First-principles data

Task: estimate the r2SCAN+rVV10 result for the W(110)/wz-Al0.67Sc0.33N(0001)/W(110) heterostructure under short-circuit conditions (8 cation planes thick, ordered alloy with zigzag chains of the rarer cation, bcc W strained to fit the film, abrupt single-domain model, with 2/3 N added for each outermost cation at its top interface, polarized away from the top interface, planes counted from the interface that the polarization points away from) (remark: not checked against measurements; an electrode reconstructed).
Answer: out-of-plane polar cation-anion offset in cation plane 1 0.43 Å, out-of-plane polar cation-anion offset in cation plane 2 0.49 Å, out-of-plane polar cation-anion offset in cation plane 3 0.49 Å, out-of-plane polar cation-anion offset in cation plane 4 0.49 Å, out-of-plane polar cation-anion offset in cation plane 5 0.49 Å and out-of-plane polar cation-anion offset in cation plane 6 0.49 Å

Task: estimate the r2SCAN+rVV10 result for a shorted capacitor of wurtzite Al0.86Sc0.14N (0001) between Ir(111) electrodes (8 cation planes thick, ordered alloy with zigzag chains of the rarer cation, fcc Ir strained to fit the film, abrupt single-domain model, planes counted from the interface that the polarization points away from) (remark: not checked against measurements).
Answer: out-of-plane polar cation-anion offset in cation plane 1 0.51 Å, out-of-plane polar cation-anion offset in cation plane 2 0.57 Å, out-of-plane polar cation-anion offset in cation plane 3 0.56 Å, out-of-plane polar cation-anion offset in cation plane 4 0.56 Å, out-of-plane polar cation-anion offset in cation plane 5 0.56 Å and out-of-plane polar cation-anion offset in cation plane 6 0.56 Å

Task: estimate the r2SCAN+rVV10 result for the Pt(111)/wz-Al0.67Sc0.33N(0001)/Pt(111) heterostructure under short-circuit conditions (8 cation planes thick, ordered alloy with zigzag chains of the rarer cation, fcc Pt strained to fit the film, abrupt single-domain model, with Al in place of the metal of the electrode's first plane at its top interface, polarized toward the top interface, planes counted from the interface that the polarization points away from) (remark: not checked against measurements; an electrode reconstructed).
Answer: out-of-plane polar cation-anion offset in cation plane 1 0.42 Å, out-of-plane polar cation-anion offset in cation plane 2 0.49 Å, out-of-plane polar cation-anion offset in cation plane 3 0.49 Å, out-of-plane polar cation-anion offset in cation plane 4 0.49 Å, out-of-plane polar cation-anion offset in cation plane 5 0.49 Å and out-of-plane polar cation-anion offset in cation plane 6 0.49 Å

Task: estimate the r2SCAN+rVV10 result for the short-circuited MoN/wz-Al0.86B0.14N/MoN heterostructure (Mo-terminated electrodes, all layers (0001)-oriented) (8 cation planes thick, ordered alloy with zigzag chains of the rarer cation, NiAs-type MoN strained to fit the film, single domain, planes counted from the interface that the polarization points away from) (remark: not checked against measurements; the electrode is strained by up to 6.4%; an interface reacted).
Answer: out-of-plane polar cation-anion offset in cation plane 1 0.61 Å, out-of-plane polar cation-anion offset in cation plane 2 0.56 Å, out-of-plane polar cation-anion offset in cation plane 3 0.56 Å, out-of-plane polar cation-anion offset in cation plane 4 0.56 Å, out-of-plane polar cation-anion offset in cation plane 5 0.56 Å and out-of-plane polar cation-anion offset in cation plane 6 0.57 Å

Q: What does r2SCAN+rVV10 give for a shorted capacitor of wurtzite Al0.67Sc0.33N (0001) on Pt(111) and under Hf-ended HfN(111) (8 cation planes thick, ordered alloy with zigzag chains of the rarer cation, fcc Pt and rock-salt HfN strained to fit the film, abrupt single-domain model, polarized away from the top interface, planes counted from the interface that the polarization points away from) (remark: not checked against measurements)?
A: The out-of-plane polar cation-anion offset in cation plane 1 is 0.54 Å, the out-of-plane polar cation-anion offset in cation plane 2 is 0.54 Å, the out-of-plane polar cation-anion offset in cation plane 3 is 0.54 Å, the out-of-plane polar cation-anion offset in cation plane 4 is 0.54 Å, the out-of-plane polar cation-anion offset in cation plane 5 is 0.54 Å and the out-of-plane polar cation-anion offset in cation plane 6 is 0.54 Å.

Task: estimate the r2SCAN+rVV10 result for a short-circuited Au(001)/PbTiO3(001)/Au(001) capacitor with a tetragonal P4mm film (16 cation planes, TiO2-terminated bottom and PbO-terminated top, fcc Au electrodes strained to the film, abrupt single-domain model, P up after spontaneous switching from P down, planes numbered from the bottom interface) (remark: not checked against measurements; the electrode is strained by up to 5.7%).
Answer: out-of-plane polar cation-anion offset in cation plane 1 0.29 Å, out-of-plane polar cation-anion offset in cation plane 2 0.31 Å, out-of-plane polar cation-anion offset in cation plane 3 0.29 Å, out-of-plane polar cation-anion offset in cation plane 4 0.35 Å, out-of-plane polar cation-anion offset in cation plane 5 0.28 Å and out-of-plane polar cation-anion offset in cation plane 6 0.36 Å

Task: estimate the r2SCAN+rVV10 result for a capacitor at V = 0 (film: wurtzite Ga0.67Sc0.33N (0001), both electrodes: TaC (111) with Ta termination) (t = 8 cation layers, ordered zigzag chains of minority cations, TaC (B1) strained to film, monodomain, abrupt interfaces, layers numbered along +P) (remark: not checked against measurements).
Answer: out-of-plane polar cation-anion offset in cation plane 1 0.57 Å, out-of-plane polar cation-anion offset in cation plane 2 0.57 Å, out-of-plane polar cation-anion offset in cation plane 3 0.56 Å, out-of-plane polar cation-anion offset in cation plane 4 0.56 Å, out-of-plane polar cation-anion offset in cation plane 5 0.56 Å and out-of-plane polar cation-anion offset in cation plane 6 0.57 Å

Q: What does r2SCAN+rVV10 give for an orthorhombic (Pca2_1) Hf0.5Zr0.5O2(111) ferroelectric capacitor with Ru(0001) electrodes at zero bias (6 cation planes thick, ordered alloy, hcp Ru strained to fit the film, abrupt single-domain model, polarization counted from cubic fluorite, with V in place of all the outermost cations and 1/2 O added for each outermost cation at its top interface, polarized toward the top interface, planes counted from the interface that the polarization points away from) (remark: not checked against measurements; the film became distorted at an interface)?
A: The out-of-plane polar cation-anion offset in cation plane 1 is 0.18 Å, the out-of-plane polar cation-anion offset in cation plane 2 is 0.21 Å, the out-of-plane polar cation-anion offset in cation plane 3 is 0.20 Å, the out-of-plane polar cation-anion offset in cation plane 4 is 0.20 Å, the out-of-plane polar cation-anion offset in cation plane 5 is 0.22 Å and the out-of-plane polar cation-anion offset in cation plane 6 is 0.22 Å.

Q: What does r2SCAN+rVV10 give for a polar Pca2_1 Hf0.5Zr0.5O2(001) slab between the N faces of two TiN(111) electrodes shorted together (8 cation planes thick, ordered alloy, rock-salt TiN strained to fit the film, abrupt single-domain model, polarization counted from cubic fluorite, with 1/2 O added and 1/2 H added for each outermost cation at its top interface, polarized away from the top interface, planes counted from the interface that the polarization points away from) (remark: not checked against measurements; an electrode reconstructed)?
A: The out-of-plane polar cation-anion offset in cation plane 1 is 0.16 Å, the out-of-plane polar cation-anion offset in cation plane 2 is 0.36 Å, the out-of-plane polar cation-anion offset in cation plane 3 is 0.32 Å, the out-of-plane polar cation-anion offset in cation plane 4 is 0.33 Å, the out-of-plane polar cation-anion offset in cation plane 5 is 0.34 Å and the out-of-plane polar cation-anion offset in cation plane 6 is 0.36 Å.

Q: What does r2SCAN+rVV10 give for the Rh(111)/wz-Al0.67Sc0.33N(0001)/Rh(111) heterostructure under short-circuit conditions (8 cation planes thick, ordered alloy with zigzag chains of the rarer cation, fcc Rh strained to fit the film, abrupt single-domain model, polarized from bottom to top, with one N moved from the film's outermost layer into the electrode at the top interface, one per 83 Å², neutral cell, planes counted from the interface that the polarization points away from) (remark: not checked against measurements)?
A: The out-of-plane polar cation-anion offset in cation plane 1 is 0.46 Å, the out-of-plane polar cation-anion offset in cation plane 2 is 0.49 Å, the out-of-plane polar cation-anion offset in cation plane 3 is 0.49 Å, the out-of-plane polar cation-anion offset in cation plane 4 is 0.49 Å, the out-of-plane polar cation-anion offset in cation plane 5 is 0.49 Å and the out-of-plane polar cation-anion offset in cation plane 6 is 0.49 Å.